BaSe [R3m] was studied in r2SCAN+rVV10, where its d_NN(Ba–Se) equals 3.28 Å.
Within r2SCAN, YNi5P2 [Immm] is found to have a d_NN(Ni–P) of 2.15 Å and a d_NN(Y–P) of 2.87 Å.